Relaxed structures from a DFT study of an ordered monolayer of the alkyne C20H38 (R-C≡CH → RCC* + ½ H2, R = octadecyl) on bare RuAl(110)

They can include metastable forms, forms that only their symmetry keeps from distorting, and reference structures, such as a clean host or a free molecule. Many lattices were held, and may come from another functional. Learned potentials proposed many of the starting structures, and made any amorphous part.

A slab (20 Al, 40 C, 74 H and 20 Ru atoms), relaxed in rev-vdW-DF2 with the first 20 atoms held:
154
Lattice="2.9768 8.4196 0 -5.9535 4.2098 0 0 0 48" pbc="T T F"
Ru -2.977 2.105 1
Ru 0 2.105 1
Al -4.465 4.21 1
Al -1.488 4.21 1
Al 1.488 4.21 1
Ru -2.977 6.315 1
Ru 0 6.315 1
Al -1.488 8.42 1
Al 1.488 8.42 1
Ru -2.977 10.524 1
Ru 0 0 3.105
Al -1.488 2.105 3.105
Ru -2.977 4.21 3.105
Ru 0 4.21 3.105
Al -4.465 6.315 3.105
Al -1.488 6.315 3.105
Al 1.488 6.315 3.105
Ru -2.977 8.42 3.105
Ru 0 8.42 3.105
Al -1.488 10.524 3.105
Ru 0.001 2.087 5.208
Al -4.48 4.209 5.224
Al -1.45 4.204 5.176
Al 1.471 4.215 5.168
Ru -2.98 6.305 5.213
Ru 0.012 6.342 5.217
Al -1.496 8.41 5.229
Al 1.493 8.423 5.172
Ru -2.975 10.521 5.237
Ru -0.011 10.521 5.26
Al -1.432 2.124 7.321
Ru 0.058 4.217 7.303
Al -4.469 6.334 7.301
Al -1.474 6.296 7.28
Al -1.547 10.519 7.346
Ru -5.922 4.212 7.447
Ru -2.929 4.228 7.353
Al 1.479 6.329 7.363
Ru -2.986 8.402 7.411
Ru 0.062 8.445 7.44
C -4.504 3.835 8.759
C -1.623 8.68 8.75
C -3.33 4.125 9.333
C -0.454 8.794 9.393
H -0.826 5.12 9.676
H -1.042 1.405 10.14
H -0.719 3.512 10.395
C -2.66 4.468 10.604
C -1.132 4.523 10.563
H 2.013 8.186 10.754
C 0.027 9.054 10.772
H -3.043 5.472 10.889
H 1.257 5.924 10.865
C 1.54 9.169 10.939
H -0.463 9.985 11.123
H -3.001 3.784 11.406
H -0.374 8.253 11.429
H 1.462 4.318 11.563
H -5.096 6.27 11.55
C 0.989 5.303 11.743
C -0.528 5.148 11.813
H -0.987 6.143 11.976
H -2.561 10.895 12.178
C -1.016 1.304 12.299
H -4.985 4.671 12.291
C 0.5 1.456 12.409
H -1.497 2.287 12.461
H -0.797 4.547 12.705
H -3.109 7.048 12.902
H -2.417 9.29 12.905
C 1.549 5.926 13.019
C -2.887 10.283 13.043
H 1.59 9.07 13.114
H 1.084 6.919 13.172
H -3.494 3.24 13.566
H -2.982 5.456 13.655
C -4.971 6.306 13.71
H 0.512 3.09 13.83
C -3.451 6.451 13.771
H 1.232 5.316 13.889
H -1.077 7.824 14.228
H -0.401 10.062 14.309
C -2.391 10.912 14.344
C -0.874 11.055 14.424
H -2.861 11.906 14.472
H -5.319 5.703 14.572
H -1.501 4.017 14.933
H -0.959 6.233 14.985
C -2.941 7.1 15.056
C -1.42 7.232 15.102
H -3.402 8.099 15.175
H -2.744 10.304 15.2
H 0.965 8.601 15.567
H -1.386 2.428 15.692
C -3.373 3.281 15.723
C -1.855 3.424 15.8
H -3.844 4.276 15.836
H -3.283 6.508 15.928
H 0.51 4.802 16.288
H 1.076 7.012 16.328
C -0.906 7.882 16.385
C 0.615 8.012 16.439
H -1.365 8.882 16.501
H -3.73 2.682 16.584
H 0.018 0.967 16.932
H 0.617 3.213 17.048
C -1.365 4.079 17.09
C 0.155 4.213 17.157
H -1.829 5.077 17.197
H -1.252 7.293 17.257
C 1.115 8.665 17.726
H -3.421 9.798 17.656
H -2.856 12.007 17.693
C -0.342 0.377 17.798
H 0.654 9.665 17.834
H -1.72 3.489 17.958
H -3.925 5.973 18.327
C 0.653 4.863 18.447
H -3.32 8.202 18.402
C -3.78 9.202 18.519
H 0.192 5.863 18.556
H 0.759 8.078 18.595
H -1.398 10.557 19.049
C 0.143 1.028 19.092
H -3.83 4.371 19.061
H -0.319 2.028 19.195
C -4.293 5.369 19.18
H 0.295 4.274 19.314
H -1.927 6.754 19.749
H -1.309 8.963 19.8
C -3.289 9.838 19.818
H 2.208 6.629 19.931
C -1.769 9.963 19.908
H -0.223 0.441 19.956
H -2.354 2.894 20.441
H -1.834 5.128 20.429
C -3.814 5.994 20.489
C -2.295 6.122 20.582
H -4.277 6.992 20.611
H -3.656 9.244 20.677
H 0.119 7.406 21.178
C -1.29 10.605 21.211
C -2.747 2.312 21.293
H -4.18 5.387 21.34
H 0.714 9.742 21.262
H -1.754 11.604 21.312
H 0.172 5.792 21.917
C -1.81 6.699 21.911
C -0.288 6.791 21.999
H -2.256 7.7 22.058
H -1.66 10.012 22.067
H -2.425 2.816 22.219
H -2.193 6.071 22.737
H 0.042 7.238 22.949

A slab (20 Al, 40 C, 74 H and 20 Ru atoms), relaxed in rev-vdW-DF2 with the first 20 atoms held:
154
Lattice="2.9768 8.4196 0 -5.9535 4.2098 0 0 0 48" pbc="T T F"
Ru -2.977 2.105 1
Ru 0 2.105 1
Al -4.465 4.21 1
Al -1.488 4.21 1
Al 1.488 4.21 1
Ru -2.977 6.315 1
Ru 0 6.315 1
Al -1.488 8.42 1
Al 1.488 8.42 1
Ru -2.977 10.524 1
Ru 0 0 3.105
Al -1.488 2.105 3.105
Ru -2.977 4.21 3.105
Ru 0 4.21 3.105
Al -4.465 6.315 3.105
Al -1.488 6.315 3.105
Al 1.488 6.315 3.105
Ru -2.977 8.42 3.105
Ru 0 8.42 3.105
Al -1.488 10.524 3.105
Ru 0.025 2.107 5.246
Al -4.458 4.222 5.231
Al -1.485 4.209 5.166
Al 1.462 4.235 5.177
Ru -3.001 6.32 5.236
Ru -0.004 6.341 5.215
Al -1.479 8.419 5.215
Al 1.496 8.436 5.179
Ru -2.964 10.532 5.214
Ru -0.004 10.525 5.224
Al -1.464 1.999 7.318
Ru -0.069 4.192 7.31
Al -1.537 6.242 7.266
Al 1.476 6.262 7.316
Ru -2.962 8.454 7.327
Al -1.454 10.454 7.285
Ru -2.923 4.084 7.408
Al -4.46 6.428 7.422
Ru 0.059 8.338 7.447
Ru -2.944 12.529 7.411
C -4.388 4.912 8.633
C -1.734 7.896 8.696
C -4.441 3.563 8.904
C -0.646 7.277 9.169
H 0.193 4.612 9.426
H 1.563 5.61 9.988
H 0.303 10.153 9.963
H -2.192 10.393 10.167
C -1.521 11.269 10.243
C 0.548 5.277 10.274
C -0.392 6.47 10.403
H -4.255 6.965 10.706
C -3.138 2.36 10.751
H -1.372 6.119 10.777
H -2.455 3.219 10.898
H -4.954 3.547 10.973
H 0.018 7.141 11.178
C 0.605 4.436 11.547
H -3.238 8.177 11.498
H 1.392 8.69 11.485
C -4.202 7.635 11.587
H -0.36 3.91 11.675
H -1.082 9.189 11.874
C -0.283 9.943 12.024
H -2.904 5.243 12.15
H 0.694 5.116 12.418
C 1.017 9.222 12.383
H -1.178 1.546 12.629
H 2.326 6.806 12.815
H -5.133 6.189 12.892
C -4.215 6.806 12.872
H -0.616 10.573 12.872
C -3.003 5.893 13.043
H -2.082 6.508 13.08
H -0.011 7.582 13.356
C 0.867 8.233 13.541
H -1.615 3.582 13.605
H -4.287 7.481 13.747
C 2.102 7.356 13.752
H -2.972 12.211 13.938
H -3.961 4.353 14.216
H -2.547 9.135 14.179
C -3.079 5.017 14.294
C -1.832 4.164 14.521
H 0.635 8.782 14.473
H -0.956 4.826 14.671
H 1.07 5.716 14.714
C 1.952 6.36 14.902
H -0.44 1.82 15.024
C -2.771 9.687 15.113
H -3.259 5.653 15.182
H -1.89 10.332 15.301
H -2.82 2.531 15.531
H -1.432 7.285 15.577
C -1.959 3.206 15.705
H 1.728 6.909 15.837
C -0.706 2.365 15.95
H -3.793 8.038 16.069
H 0.149 3.036 16.16
C -2.925 8.697 16.267
H -5.302 4.184 16.414
C -1.685 7.834 16.506
H -2.206 3.778 16.62
H -0.819 8.493 16.711
H 1.256 9.119 16.883
H -0.327 5.449 16.996
C -0.862 1.366 17.097
H -3.171 9.249 17.195
C -5.571 4.724 17.343
H -2.706 6.175 17.444
H -4.713 5.388 17.564
C -1.848 6.842 17.657
H -1.236 10.757 17.819
C -0.604 5.993 17.92
H -1.127 1.909 18.024
H 0.25 6.661 18.144
H 2.335 7.263 18.256
H 0.748 3.602 18.421
C -2.764 12.14 18.484
H -2.118 7.393 18.579
C -1.52 11.291 18.747
H -1.629 4.324 18.836
H -3.645 3.538 18.984
C -0.779 4.995 19.065
H -0.144 8.923 19.228
C 0.467 4.153 19.339
H -0.066 0.052 19.409
H 1.318 4.825 19.561
H -2.545 9.605 19.631
H -4.125 5.993 19.834
C -1.702 10.279 19.879
H -1.064 5.539 19.986
C -0.455 9.439 20.157
H -0.555 2.491 20.275
H 0.384 10.109 20.429
C 0.297 3.164 20.493
H 0.936 7.051 20.638
C -4.406 6.536 20.757
H -2.001 10.81 20.804
H -3.56 7.213 20.981
H -1.49 7.737 20.985
H -3.005 4.147 21.26
C -0.656 8.406 21.266
H 0.021 3.716 21.412
C 0.593 7.571 21.548
H -5.404 4.854 21.676
C -4.563 5.535 21.903
H 1.422 8.206 21.899
C -3.297 4.716 22.158
H -0.977 8.922 22.19
H 0.407 6.807 22.32
H -2.448 5.369 22.423
H -4.849 6.077 22.823
H -3.436 3.997 22.98

A slab (20 Al and 20 Ru atoms), relaxed in rev-vdW-DF2 with the first 20 atoms held:
40
Lattice="2.9768 8.4196 0 -5.9535 4.2098 0 0 0 48" pbc="T T F"
Ru -2.977 2.105 1
Ru 0 2.105 1
Al -4.465 4.21 1
Al -1.488 4.21 1
Al 1.488 4.21 1
Ru -2.977 6.315 1
Ru 0 6.315 1
Al -1.488 8.42 1
Al 1.488 8.42 1
Ru -2.977 10.524 1
Ru 0 0 3.105
Al -1.488 2.105 3.105
Ru -2.977 4.21 3.105
Ru 0 4.21 3.105
Al -4.465 6.315 3.105
Al -1.488 6.315 3.105
Al 1.488 6.315 3.105
Ru -2.977 8.42 3.105
Ru 0 8.42 3.105
Al -1.488 10.524 3.105
Ru -2.977 2.104 5.207
Ru 0 2.103 5.206
Al -4.465 4.209 5.205
Al -1.487 4.209 5.206
Al 1.489 4.209 5.206
Ru -2.977 6.314 5.207
Ru 0 6.315 5.207
Al -1.489 8.419 5.206
Al 1.489 8.419 5.206
Ru -2.977 10.524 5.206
Al -1.487 2.108 7.333
Ru -5.952 4.212 7.315
Ru -2.977 4.211 7.314
Ru 0.001 4.213 7.315
Al -4.465 6.317 7.332
Al -1.489 6.317 7.332
Al 1.489 6.318 7.333
Ru -2.976 8.422 7.316
Ru 0.001 8.422 7.317
Al -1.49 10.526 7.333
